Calculated properties

| formula | symmetry | system | theory | remark | ¹⁷⁷Hf isotropic hyperfine parameter a_iso [MHz] | dipolar ¹⁷⁷Hf hyperfine coupling constant T (A∥ = a_iso + 2T) [MHz] |
|---|---|---|---|---|---|---|
| monoclinic HfO2 | - | complex of interstitial H and a Sc atom occupying a Hf lattice site (H_i–Sc_Hf), charge -1, spin 1/2, about C1 symmetry, nucleus: Hf with 7 O at 2.04 to 2.24 Å, 3.38 Å from the atom with the most spin | PBEsol on HSE06 geometries | hardly checked against measurements for such a metal; this charge is never the stable one; the orbital term is left out, and may be large; the isotropic part lacks core polarization | 23.3 | -1.12 |
| cubic In2O3 | - | complex of interstitial F and a Hf atom occupying an In lattice site (F_i–Hf_In), charge +1, spin 1/2, on the In site with 6 O at a mean 2.19 Å, about C1 symmetry, nucleus: Hf with 1 F at 2.07 Å and 6 O at 2.07 to 2.17 Å, part of the defect, 2.12 Å from the atom with the most spin | r2SCAN on HSE06 geometries | a lower, rearranged state exists; the isotropic part lacks core polarization | -15.3 | 0.49 |
| ordered Hf0.5Zr0.5O2 | Pc, monoclinic | Y atom occupying a Zr lattice site (YZr), polar orthorhombic phase, Hf and Zr in alternate (001) planes, charge 0, spin 1/2, about C1 symmetry, nucleus: Hf with 7 O at 2.03 to 2.28 Å, 4.53 Å from the atom with the most spin | r2SCAN on HSE06 geometries | a lower, rearranged state exists; the isotropic part lacks core polarization | 0.43 | 1.94 |